At the r²SCAN level, a Nb dopant on a Zn site (Nb_Zn) in cubic MgZn3Se4 (space group No. 215) (ordered phase of the alloy) shows a niobium Bader net charge at a total defect charge of +3 of 1.80 e, a niobium Bader net charge at a total defect charge of +2 of 1.66 e, a niobium Bader net charge at a total defect charge of +1 of 1.47 e and a niobium Bader net charge at a total defect charge of 0 of 1.19 e.